DFT results

At the DFT (r2SCAN) level, an O atom (bonded to 1 Ga and 2 Zn; 3.42 Å from the defect) at interstitial H (charge -1; as a hydroxyl; nearest metals Zn at 2.6 Å, In at 2.7 Å, Ga at 3.4 Å, Ga at 3.5 Å and Zn at 3.6 Å) in amorphous InGaZnO4 with a low mass density of 5.24 g cm⁻³ (remark: not checked against measurements; a learned potential made the glass; metals trap two of the electrons, and in HSE06 such forms are almost never as stable as charge +1; includes a lasting rearrangement of the glass; without the cell's charged background, about 0.2 eV higher per unit of positive charge; with the core hole its sign may differ) shows an initial-state ΔBE(O 1s) vs. the O mean in the defect-free film of 0.15 eV and an initial-state chemical shift of the O 1s XPS binding energy from the same atom's defect-free value of 0.10 eV.

According to DFT (r2SCAN), an O atom (bonded to 2 Ga and 1 Zn; to 2 Ga and 2 Zn without the defect; 3.77 Å from the defect) at interstitial H (charge -1; as H on metal; nearest metals Zn at 1.8 Å, In at 1.9 Å, Ga at 2.9 Å, Zn at 2.9 Å and In at 3.1 Å) in amorphous In-Ga-Zn oxide (In:Ga:Zn = 1:4:1) (remark: not checked against measurements; a learned potential made the glass; usually not the lowest form at this charge; without the cell's charged background, about 0.2 eV higher per unit of positive charge; with the core hole its sign may differ) has an initial-state ΔBE(O 1s) vs. the O mean in the defect-free film of 0.08 eV and an initial-state chemical shift of the O 1s XPS binding energy from the same atom's defect-free value of -0.26 eV.

At the DFT (r2SCAN) level, an O atom (bonded to 3 Ga; 3.43 Å from the defect) at an O vacancy with one H 2.6 Å away (charge -1; as H on metal; the missing O was bonded to 4 Ga; the metals nearest to the vacant site are Ga at 1.5 Å, Ga at 1.8 Å, Ga at 2.3 Å, Ga at 2.3 Å and Ga at 3.3 Å) in glassy Ga2O3 (remark: not checked against measurements; a learned potential made the glass; metals trap two of the electrons; without the cell's charged background, about 0.2 eV higher per unit of positive charge; with the core hole its sign may differ) shows an initial-state ΔBE(O 1s) vs. the O mean in the defect-free film of -0.23 eV and an initial-state chemical shift of the O 1s XPS binding energy from the same atom's defect-free value of 0.05 eV.

According to DFT (r2SCAN), an O atom (bonded to 2 Ga and 2 Zn; to 2 Ga and 1 Zn without the defect; 2.70 Å from the defect) at an O vacancy (charge +2; the missing O was bonded to 2 Ga and 1 Zn; nearest metals Zn at 1.5 Å, Ga at 2.1 Å, Ga at 2.9 Å, Zn at 3.1 Å and Ga at 3.3 Å) in amorphous Ga-Zn oxide (Ga:Zn = 1:1) (remark: not checked against measurements; a learned potential made the glass; includes a lasting rearrangement of the glass; without the cell's charged background, about 0.2 eV higher per unit of positive charge; with the core hole its sign may differ) has an initial-state ΔBE(O 1s) vs. the O mean in the defect-free film of 0.79 eV and an initial-state chemical shift of the O 1s XPS binding energy from the same atom's defect-free value of 0.47 eV.

According to DFT (r2SCAN), an O atom (bonded to 3 In; 3.62 Å from the defect) at an O vacancy (charge 0; the missing O was bonded to 4 In; nearest metals In at 1.9 Å, In at 2.3 Å, In at 2.5 Å, In at 2.7 Å and Zn at 3.1 Å) in a-InZnO (In:Zn = 5:1) (remark: not checked against measurements; a learned potential made the glass; it may ionize in a larger cell; with the core hole its sign may differ) has an initial-state ΔBE(O 1s) vs. the O mean in the defect-free film of -0.23 eV and an initial-state chemical shift of the O 1s XPS binding energy from the same atom's defect-free value of -0.20 eV.

At the DFT (r2SCAN) level, an O atom (bonded to 3 Ga; 1.82 Å from the defect) at an O vacancy holding one H (charge +1; as H on metal; the missing O was bonded to 3 Ga; nearest metals Ga at 1.8 Å, Ga at 2.0 Å, Ga at 2.1 Å, Ga at 3.1 Å and Ga at 3.6 Å) in a-InGaO (In:Ga = 1:5) (remark: not checked against measurements; a learned potential made the glass; without the cell's charged background, about 0.2 eV higher per unit of positive charge; with the core hole its sign may differ) shows an initial-state ΔBE(O 1s) vs. the O mean in the defect-free film of 0.26 eV and an initial-state chemical shift of the O 1s XPS binding energy from the same atom's defect-free value of 0.04 eV.

At the DFT (r2SCAN) level, an O atom (bonded to 2 In and 3 Zn; to 2 In and 2 Zn without the defect; 2.76 Å from the defect) at an O vacancy holding one H (charge -1; as H on metal; the missing O was bonded to 1 In and 3 Zn; nearest metals Zn at 1.3 Å, In at 2.0 Å, Zn at 2.1 Å, Zn at 2.3 Å and Zn at 3.1 Å) in a-InZnO (In:Zn = 1:3) (remark: not checked against measurements; a learned potential made the glass; it may ionize in a larger cell; metals trap two of the electrons, and in HSE06 such forms are almost never as stable as charge +1; without the cell's charged background, about 0.2 eV higher per unit of positive charge; with the core hole its sign may differ) shows an initial-state ΔBE(O 1s) vs. the O mean in the defect-free film of 0.39 eV and an initial-state chemical shift of the O 1s XPS binding energy from the same atom's defect-free value of 0.34 eV.

According to DFT (r2SCAN), an O atom (bonded to 3 In; 2.82 Å from the defect) at interstitial H (charge -1; as H on metal; nearest metals In at 1.8 Å, In at 1.9 Å, In at 3.1 Å, In at 3.3 Å and Ga at 3.4 Å) in a-InGaZnO (In:Ga:Zn = 3:1:1) (remark: not checked against measurements; a learned potential made the glass; usually not the lowest form at this charge; without the cell's charged background, about 0.2 eV higher per unit of positive charge; with the core hole its sign may differ) has an initial-state ΔBE(O 1s) vs. the O mean in the defect-free film of -0.05 eV and an initial-state chemical shift of the O 1s XPS binding energy from the same atom's defect-free value of -0.28 eV.